DFT results

CoPtF6 (R-3, no. 148), (10-10) facet, 4.3 Å slab
functional: DFT (r2SCAN)
net spin moment: 0.54 Bohr magnetons per atom

Hf6VSb2 (P31m, no. 157), neutral Hf on the Sb site, 27 atoms per supercell
functional: DFT (PBEsol)
DOS within ~0.4 eV of E_F: 0.885 states/eV per atom

InGaPAs (P2221, no. 17), Sb incorporated on the As sublattice, sublattice concentration 1/8
functional: DFT (PBEsol)
computed largest E_g near the Fermi energy: 0.233 eV
computed energy gap between occupied and unoccupied states: 0.233 eV

Fr2AgBiCl6 (Fm-3m, no. 225), neutral vacancy on the Cl sublattice, 30 atoms per supercell
functional: hybrid DFT (HSE06)
remark: doubtful
computed largest E_g near the Fermi energy: 1.242 eV

AlSnO3 (P-31m, no. 162)
functional: hybrid DFT (HSE06)
average electron effective mass: 0.36 m0

Mg3Pd (P63cm, no. 185)
functional: hybrid DFT (HSE06)
DOS within ~0.4 eV of E_F: 0.371 states/eV per atom

TaNi6Cu5 (P2/m, no. 10), (001) facet, 12.2 Å slab
functional: HSEsol
WF: 4.75 eV

Ca3HfZr2N6 (C2/m), (100) surface, 21.1 Å film
functional: DFT (r2SCAN)
specific surface energy: 1.06 J m⁻²

InGa2AlP4 (P3m1, no. 156)
functional: hybrid DFT (HSE06)
unit cell dimension a: 3.930 angstrom
c lattice constant: 12.98 angstrom
density: 3.876 g/cm3
avg. NN distance r_NN: 2.390 angstrom
closest atom–atom distance: 2.362 angstrom

Ti3Si5C8 (Pm, no. 6), Al incorporated on the Si sublattice (site 4 of 5), sublattice concentration 1/10
functional: r2SCAN+D3(BJ)-ATM
net magnetic moment of the simulation cell (spin only): 1 μ_B
max. atomic spin moment m_s: 0.225 μ_B

Mg2Cd4Se3Te3 (Cm, no. 8), neutral vacancy on the Cd sublattice (site 1 of 4), 36-site supercell, all Δμ = 0 relative to the elemental phases
functional: DFT (r2SCAN)
energy of formation: 3.33 eV

Nb2AlC MAX phase (P63/mmc, no. 194), Ca incorporated on the Nb sublattice, sublattice concentration 1/16
functional: hybrid DFT (HSE06)
DOS within ~0.4 eV of E_F: 0.282 states/eV per atom

SnCSi8 (Cm, no. 8)
functional: hybrid DFT (HSE06)
computed band gap E_g: 0.00 eV

Cs2CdGeTe4 (I-42m, no. 121), (100) facet, 4.5 Å slab
functional: DFT (PBEsol)
computed band gap E_g: 1.40 eV

MnZnF4 (P21/c, no. 14)
functional: DFT (PBEsol)
remark: not the ground state
average electron effective mass: 0.47 m0

ScIrGa (P-62m, no. 189), (10-10) facet, 6.1 Å slab
functional: DFT (r2SCAN)
specific surface energy: 1.69 J m⁻²